DFT results

Compound  Space group  Functional  Surface energy [J/m²]
TiMn4Co8Si3(100) slab  Pm-3m  r2SCAN  2.5
Cs2BaI4(10-11) slab  R-3  r2SCAN  0.1